harmonic transition-state theory on optB88-vdW//rev-vdW-DF2 run on loss of one H atom from adsorbed CH₄ to the Rh(111) surface, leaving CH₃* and H*, at a CHC precoverage of 4.0 per nm², supercell area of 1.01 nm² (remark: the same calculation in rev-vdW-DF2 missed its lab check on clean surfaces' barriers; the surface itself rearranges; the layer rearranges into a lower form than its reference) finished: log10(k1/s⁻¹), forward step, T = 200 °C = 2.1, log10(k1/s⁻¹), forward step, T = 300 °C = 3.5, log10(k1/s⁻¹), forward step, T = 400 °C = 4.5, log10 of the reverse rate coefficient in s⁻¹ per surface site at 300 °C, for unit coverages of the reacting species = 7.6, decadic logarithm of the reactive sticking coefficient at 300 °C in the absence of blocking by the layer = -6.7
rev-vdW-DF2//r2SCAN+rVV10 run on Si(OEt)4 adsorbed on bare anatase TiO2(101), associative (non-dissociative) adsorption at 0.52 nm⁻² (remark: not checked against measurements; at best metastable, as a reacted form is lower in r2SCAN+rVV10) finished: E_ads (negative for stable adsorption) = -1.44 eV
ωB97M-V/SMD//B3LYP-D4 run on transformation of H₂O plus SiH(GeH₃)₂(SiH₃) into Si(OH)(GeH₃)₂(SiH₃) plus H₂ under aqueous conditions, solutes in molecular (undissociated) form, 1 M in pure water, implicit solvation only (remark: checked against only a few measurements) finished: reaction free energy at 25 °C = -37.6 kJ/mol, electronic reaction energy ΔE = -23.9 kJ/mol
DD-PBE0 run on N_O defect in melt-quenched amorphous InGaZnO₄ (quench rate: 3 K/ps), average over sites, Fermi energy at the conduction band bottom, with respect to ½N₂ and ½O₂ (remark: a learned potential made the glass; not checked against measurements, and a related check on crystals missed) finished: E_form, charge state +1 = 6.06 eV, E_form, charge state -1 = 3.36 eV
r2SCAN meta-GGA run on 180° wall with an (110) wall plane in the polar o-phase (Pca2_1) of ZrO₂, with the tetragonal pattern kept and the polar layers shifted by half a cell (remark: not checked against measurements) finished: DW energy = 306 mJ/m², barrier for the whole wall to move one step, with oxygen staying in its cation tetrahedron = 13.0 mJ/m², change in polarization across the wall, with oxygen staying in its cation tetrahedron = 103.1 μC cm⁻²
GGA-PBEsol run on polar orthorhombic (Pca21) ZrO2 with Y on 12.5% of the cation sites and Mo on 6.25% of the cation sites, stress-free, one quasi-random Zr26Y4Mo2O64 cell (remark: not checked against measurements; uncertain, as one strain is very soft) finished: K_VRH = 178 GPa, shear modulus (Voigt–Reuss–Hill average) = 88 GPa
CCSD(T)//ωB97X-D3(BJ) run on gaseous Si(allyl)Cl3, name: (allyl)trichlorosilane (remark: not checked against measurements) finished: IE_v = 9.97 eV, adiabatic ionisation energy = 9.38 eV, EA_ad = 0.31 eV, anion vertical detachment energy = 2.55 eV
r2SCAN meta-GGA run on amorphous mixed oxide of indium, gallium and zinc in the atomic proportions 4:1:1, In atom (bonded to 5 O; 3.52 Å from the defect) at interstitial H (charge -1; as a hydroxyl; nearest metals In at 2.3 Å, Zn at 2.4 Å, In at 2.6 Å, In at 2.7 Å and In at 3.4 Å) (remark: not checked against measurements; a learned potential made the glass; it may ionize in a larger cell; metals trap two of the electrons, and in HSE06 such forms are almost never as stable as charge +1; includes a lasting rearrangement of the glass; without the cell's charged background, about 0.2 eV higher per unit of positive charge; with the core hole its sign may differ) finished: initial-state contribution to the In 1s binding energy shift from the average over In atoms in the defect-free film = -0.02 eV, defect-induced initial-state shift in the In 1s binding energy of the same atom = -0.10 eV
r2SCAN+rVV10 run on a free-standing (101) film of 8 cation layers cut from polar orthorhombic (Pca21) HfO2, polar axis c, 1×2 cell, with 1 × (O²⁻ added on the positive face and O²⁻ taken off on the negative face) per 73 Å² cell (remark: not checked against measurements) finished: ⟨d_bond⟩ in cation layer 7 from the P+ face = 2.115 Å, ⟨d_bond⟩ in cation layer 8 from the P+ face = 2.061 Å
HSE06 on r2SCAN geometries run on amorphous mixed oxide of indium, gallium and zinc in the atomic proportions 1:1:2, Ga atom (bonded to 4 O at 1.78 to 1.93 Å), quenched sample no. 5, free of defects (remark: such values missed their lab check; a learned potential made the glass) finished: ⁷¹Ga C_Q = -25.1 MHz
ωB97X-D3(BJ) run on gaseous AsO2F, name: fluorodioxoarsenic finished: ω_1 (harmonic, 6 modes in ascending order) = 261 cm-1, ω_2 (harmonic, 6 modes in ascending order) = 311 cm-1, ω_3 (harmonic, 6 modes in ascending order) = 312 cm-1, ω_4 (harmonic, 6 modes in ascending order) = 746 cm-1, ω_5 (harmonic, 6 modes in ascending order) = 1001 cm-1, ω_6 (harmonic, 6 modes in ascending order) = 1122 cm-1
ωB97M-V/C-PCM//B3LYP-D4 run on Si–Sn oxidation by HO₂⁻(aq) in SiGeSn modeled as the SiF₃-SnH₃ cluster, 3 additional explicit water molecules, 1 M etchant, stepwise oxidation (remark: this method missed its lab check) finished: G(reactant complex) − G(separated reactants) at 25 °C = 20.4 kJ/mol, ΔG_TS1 referenced to the separate reactants (Si–O bond making and H transfer, T = 25 °C) = 19.4 kJ/mol, ΔG(INT1, adduct) at 25 °C relative to separated reactants = -72.6 kJ/mol, Gibbs free energy of TS2 (Si–Sn bond cleavage) relative to the separated reactants at 25 °C = -53.1 kJ/mol, ΔG of the second intermediate vs. separated reactants (bond broken, new group bound to the center, 25 °C) = -71.8 kJ/mol, free-energy change for forming the third intermediate (cleaved bond, new group at the reaction centre) from the separated reactants at 25 °C = -67.0 kJ/mol
ωB97M-V/SMD//B3LYP-D4 with no outer waters run on aqueous conversion of [Mn(NH3)(OH)(H2O)4]²⁺ (octahedral, quintet) to [Mn(NH3)(OH)(H2O)3]²⁺ (square pyramidal, quintet), any H2O consumed or released counted as liquid water (remark: not checked against measurements) finished: ΔG°(25 °C) = 22.5 kJ/mol
PBEsol on HSE06 geometries run on hexagonal lanthanum oxide, interstitial oxygen, charge +1, spin 1/2, about Ci symmetry, nucleus: O with 1 O at 1.32 Å and 3 La at 2.55 to 2.60 Å, part of the defect and with the most spin, mean of 2 alike (remark: this charge is never the stable one) finished: Fermi contact hyperfine coupling a_iso of ¹⁷O = -15.4 MHz, electron–nuclear dipolar coupling constant T for ¹⁷O (A∥ = A_iso + 2T) = -56.8 MHz, net unpaired spin inside the atomic Voronoi polyhedron = 0.329 electrons
RPA+rSE@PBEsol//r2SCAN+rVV10 run on AlMe2Cl adsorbed on hydroxylated wurtzite ZnO(0001), with 5.6 bridging OH per nm², associative (non-dissociative) adsorption at 0.92 nm⁻² (remark: not checked against measurements; the slab has an unscreened polarization field; counts from the monomer, though the vapour can be largely dimers; at best metastable, as a reacted form is lower in r2SCAN+rVV10; a bond of the surface opens) finished: E_ads (negative for stable adsorption) = -2.92 eV
ωB97M-V with measured sublimation enthalpies run on reaction Ru(cymene)(tmm)(g) + 38 O3(g) → Ru(s) + 14 CO2(g) + 38 O2(g) + 10 H2O(g), cymene: p-cymene, tmm: trimethylenemethane (remark: this method missed its lab check) finished: reaction enthalpy at 298 K = -154.45 eV